With DFT-r2SCAN, we obtain for monoclinic V₂PdAu₂ (space group C2/m) a ρ of 12.68 g/cc, a formation energy ΔE_cp relative to the most competing phases of 32 meV per atom, a cohesive energy (E_coh) of 4.24 eV/atom and a total DOS at the Fermi energy of 0.48 per eV per atom. With DFT-r2SCAN, we obtain for rhombohedral BeW₂CN₂ (space group R3m) a ρ of 12.23 g/cc, a cohesive energy (E_coh) of 6.80 eV/atom and a total DOS at the Fermi energy of 0.062 per eV per atom. With DFT-r2SCAN, we obtain for hexagonal Ta₄Zn₃ (space group P6/mmm) (spin polarization neglected) a ρ of 13.73 g/cc, a cohesive energy (E_coh) of 5.31 eV/atom and a total DOS at the Fermi energy of 0.369 per eV per atom. Calculations on hexagonal ZrNbSi₂ (space group P6̄m2) with DFT-r2SCAN yield a ρ of 5.52 g/cc, a formation energy ΔE_cp relative to the most competing phases of 289 meV per atom, a cohesive energy (E_coh) of 5.94 eV/atom and a total DOS at the Fermi energy of 0.48 per eV per atom. With DFT-r2SCAN, we obtain for cubic Na₆MgSi₈ (space group Pa3̄) a ρ of 1.66 g/cc, a formation energy ΔE_cp relative to the most competing phases of 76 meV per atom and a cohesive energy (E_coh) of 3.04 eV/atom. Calculations on LaCr3As3 (space group P21/m) with r2SCAN+rVV10 yield a ρ of 6.49 g/cc, a formation energy ΔE_cp relative to the most competing phases of 100 meV per atom, a cohesive energy (E_coh) of 4.18 eV/atom and a total DOS at the Fermi energy of 0.37 per eV per atom. Calculations on rhombohedral Th₂OsTe (space group R3̄m) with r2SCAN+rVV10 yield a ρ of 11.25 g/cc, a formation energy ΔE_cp relative to the most competing phases of -46 meV per atom, a cohesive energy (E_coh) of 6.89 eV/atom and a total DOS at the Fermi energy of 0.30 per eV per atom. Calculations on Li3Y2InF12 (space group P2/c) with DFT-r2SCAN yield a ρ of 4.32 g/cc, a formation energy ΔE_cp relative to the most competing phases of 23 meV per atom and a cohesive energy (E_coh) of 5.11 eV/atom. Calculations on orthorhombic MgVSiO₄ (space group Cmcm) with DFT-r2SCAN yield a ρ of 3.71 g/cc, a formation energy ΔE_cp relative to the most competing phases of 91 meV per atom and a cohesive energy (E_coh) of 5.96 eV/atom. With DFT-r2SCAN, we obtain for NiB8 (space group Pm) a ρ of 3.43 g/cc, a formation energy ΔE_cp relative to the most competing phases of 118 meV per atom, a cohesive energy (E_coh) of 5.96 eV/atom and a total DOS at the Fermi energy of 0.16 per eV per atom. With r2SCAN+U, we obtain for rhombohedral CuOsO₃ (space group R3̄c) a ρ of 9.68 g/cc. Calculations on Pd3Te2 (space group R32) with r2SCAN+rVV10 yield a ρ of 9.02 g/cc, a cohesive energy (E_coh) of 4.06 eV/atom and a total DOS at the Fermi energy of 0.334 per eV per atom. Experimentally, Pd3Te2 (Rh3Te2 type, Cmcm) has a density of 9.87 g/cm³ (X-ray density, X-ray diffraction). With r2SCAN+rVV10, we obtain for hexagonal NdPd₃H₄ (space group P6₃/mmc) a ρ of 9.05 g/cc, a formation energy ΔE_cp relative to the most competing phases of 26 meV per atom and a total DOS at the Fermi energy of 0.25 per eV per atom. With r2SCAN+U, we obtain for orthorhombic AlVO(BO₃) (space group Pnma) a ρ of 3.93 g/cc and a formation energy ΔE_cp relative to the most competing phases of 36 meV per atom. Calculations on trigonal InGe (space group P3̄m1) with DFT-r2SCAN yield a ρ of 5.75 g/cc, a cohesive energy (E_coh) of 3.07 eV/atom and a total DOS at the Fermi energy of 0.16 per eV per atom. With r2SCAN+U+rVV10, we obtain for rhombohedral ZnMn₂MoO₆ (space group R3) a ρ of 5.50 g/cc and a formation energy ΔE_cp relative to the most competing phases of 77 meV per atom. Calculations on InAlNbSe5 (space group P-1) with r2SCAN+rVV10 yield a ρ of 5.38 g/cc, a formation energy ΔE_cp relative to the most competing phases of 203 meV per atom and a cohesive energy (E_coh) of 4.04 eV/atom. Calculations on HgNi3O4 (space group Pmmm) with r2SCAN+U yield a ρ of 8.65 g/cc, a formation energy ΔE_cp relative to the most competing phases of 184 meV per atom and a total DOS at the Fermi energy of 0.01 per eV per atom. Calculations on MgCdSb2 (space group P42/mmc) with r2SCAN+rVV10 yield a ρ of 4.49 g/cc, a formation energy ΔE_cp relative to the most competing phases of 170 meV per atom, a cohesive energy (E_coh) of 2.26 eV/atom and a total DOS at the Fermi energy of 0.06 per eV per atom. With DFT-r2SCAN, we obtain for orthorhombic Mn₃Co₃Ga₂ (space group Pmmm) a ρ of 7.82 g/cc, a formation energy ΔE_cp relative to the most competing phases of 41 meV per atom, a cohesive energy (E_coh) of 3.90 eV/atom and a total DOS at the Fermi energy of 0.53 per eV per atom. Calculations on TaMo2N5 (space group Pca21) with DFT-r2SCAN yield a ρ of 8.75 g/cc and a cohesive energy (E_coh) of 6.16 eV/atom. Calculations on triclinic GeBPO₅ (space group P1̄) with r2SCAN+rVV10 yield a ρ of 3.14 g/cc, a formation energy ΔE_cp relative to the most competing phases of 60 meV per atom and a cohesive energy (E_coh) of 5.71 eV/atom. With r2SCAN+U, we obtain for tetragonal CrTiMoO₆ (space group P4̄2₁m) a ρ of 5.10 g/cc and a formation energy ΔE_cp relative to the most competing phases of 13 meV per atom. Calculations on orthorhombic K₂BaMgI₆ (space group Cmc2₁) with DFT-r2SCAN yield a ρ of 3.56 g/cc, a formation energy ΔE_cp relative to the most competing phases of 16 meV per atom and a cohesive energy (E_coh) of 2.96 eV/atom.